Q: What does r2SCAN+rVV10 give for a vanadium dopant on an Al site in Al4 As1 Sb3 in P-43m (atomically ordered alloy)?
A: The Bader charge of the V atom (defect charge 0) is 1.11 e and the Bader charge of the V atom (defect charge -1) is 0.99 e.